First-principles data

NbSn₂S₆, neutral S on the Sn site in a sheet, 27 atoms/cell
functional: optB88-vdW
density of states within about 0.4 eV of the Fermi level: 0.287 states/eV per atom

BaAuAl₂Ge in No. 107
functional: hybrid DFT (HSE06)
density of states within about 0.4 eV of the Fermi level: 0.260 states/eV per atom

alpha-Sn in Fd-3m, Rh substituting for Sn, 1 in 32
functional: DFT (r2SCAN)
density of states within about 0.4 eV of the Fermi level: 0.218 states/eV per atom

In₃Sn₃Se₈ in No. 166, neutral In vacancy defect (6-fold site), 28 atoms/cell
functional: DFT (PBEsol)
density of states within about 0.4 eV of the Fermi level: 0.451 states/eV per atom

V₃B₂ in No. 127, As-for-vanadium substitution (12-fold site), 1-in-18 replacement
functional: r2SCAN-L
density of states within about 0.4 eV of the Fermi level: 0.389 states/eV per atom

Mg₄Rh₅Zn in No. 123
functional: DFT (r2SCAN)
density of states within about 0.4 eV of the Fermi level: 0.659 states/eV per atom

Ta₄CN in No. 12
functional: DFT (PBEsol)
density of states within about 0.4 eV of the Fermi level: 0.358 states/eV per atom

Zr₃AlC₂ MAX phase in No. 194, Hf-for-Zr substitution (3-fold site), 1-in-24 replacement
functional: optB88-vdW
density of states within about 0.4 eV of the Fermi level: 0.306 states/eV per atom

SrPdAg₄ in No. 216, neutral Ag on the Pd site, 24 atoms/cell
functional: DFT (PBEsol)
density of states within about 0.4 eV of the Fermi level: 0.298 states/eV per atom

W₂Mo₅C₇ in No. 187, Ta-for-Mo substitution (site 1 of 3), 20% Ta-doped
functional: DFT (r2SCAN)
density of states within about 0.4 eV of the Fermi level: 0.263 states/eV per atom

AuAg₅Zn₆ in No. 65
functional: hybrid DFT (HSE06)
density of states within about 0.4 eV of the Fermi level: 0.210 states/eV per atom

LaNi8P2 in C2/m
functional: HSE12s
density of states within about 0.4 eV of the Fermi level: 0.425 states/eV per atom

MnCo₂Sn in No. 225, Mg-for-Sn substitution, 1-in-8 replacement
functional: MS-B86bl
density of states within about 0.4 eV of the Fermi level: 0.606 states/eV per atom
spin polarisation near the Fermi level: 25.30 %
net spin moment of the cell: 38.98 μB
largest spin moment on one atom: 3.314 μB

Nb₂IrSi₂ in No. 12
functional: optB88-vdW
density of states within about 0.4 eV of the Fermi level: 0.490 states/eV per atom

Pt₅PdAg₂ in No. 12
functional: DFT (r2SCAN)
density of states within about 0.4 eV of the Fermi level: 1.142 states/eV per atom

ZrNbCGe in P-3m1
functional: DFT-LDA
density of states within about 0.4 eV of the Fermi level: 0.399 states/eV per atom